First-principles data

Task: estimate the HSE06 result for TlIn3S5 in C2/m, No. 12.
Answer: calculated band gap 2.54 eV

Q: What does r²SCAN give for NbW4Si10 in I4/mmm, No. 139?
A: The shear modulus is 191 GPa and the Young's modulus is 446 GPa.

Q: What does r²SCAN give for the (01-12) facet of Mg2AlCr3S8 in R-3m, No. 166?
A: The ionization energy is 5.88 eV.

Task: estimate the r2SCAN+rVV10 result for stannite Cu2HgGeTe4.
Answer: rise of the highest Raman-active line for 1% of linear compression 10.0 cm⁻¹

Task: estimate the r²SCAN result for yttrium diselenide (YSe2) in Immm, No. 71.
Answer: density 5.29 g/cm³, energy above competing phases 32 meV/atom and cohesive energy 4.86 eV/atom

Task: estimate the HSE06 result for Sn5Se7 in P21/m, No. 11.
Answer: calculated least direct gap 0.78 eV

Q: What does r2SCAN, from the optical spectrum give for filled skutterudite LaFe4As12 (wavelength: 5000, thickness: 10)?
A: The plasma energy of the free electrons is 1.18 eV.

Task: estimate the r²SCAN result for CsCl-type IrGa in Pm-3m.
Answer: magnetic moment 0.00 μB per atom

Task: estimate the Ziman's formula (on r2SCAN's electron-phonon coupling, with PBEsol's spin-orbit correction) result for D03 Ta3W in Fm-3m.
Answer: rise of the phonon-limited resistivity with temperature at 300 K in r2SCAN, with any correction for spin-orbit coupling 0.355 % per K

Task: estimate the derived from AMSET without the carriers' screening of phonons (r2SCAN's bands fitted to HSE06's, with spin-orbit coupling), and from the phonons' Boltzmann equation (r2SCAN+rVV10) result for Si3As4 in P-43m, No. 215.
Answer: peak figure of merit with electrons at 600 K for the lattice scaled from 300 K 0.332

Q: What does r²SCAN give for terbium diboride (TbB2) in P6/mmm, No. 191?
A: The bulk modulus is 168 GPa.

Task: estimate the r2SCAN+rVV10 result for NaInSe2 in Fd-3m, No. 227.
Answer: bulk modulus 49 GPa

Q: What does HSE06 give for Ga4GeS4 in Pa-3?
A: The magnetic moment is 0.00 μB per atom.

Task: estimate the a photodiode's simulation (drift-diffusion, with HSE06's gap and AMSET on r2SCAN's bands) result for BaZn2(BO3)2 in P212121, No. 19 (wavelength: 193, thickness: 1000, diameter: 30, bias: 2, gap: HSE06, bands: semilocal).
Answer: photodiode bandwidth 3.621 GHz, quantum efficiency at 193 nm 100 %, bandwidth-efficiency product 3.62 GHz and saturation current density 267.0 A/cm²

Q: What does r2SCAN+rVV10 give for zinc tantalate (ZnTa2O6) in Imm2, No. 44?
A: The shear modulus is 83 GPa and the Young's modulus is 218 GPa.

Q: What does a thermal average over PBEsol's bands (fitted to HSE06's, with spin-orbit coupling) give for zinc-blende GaP in F-43m (carriers: holes)?
A: The holes' conductivity mass on HSE06's bands is 0.491 mₑ.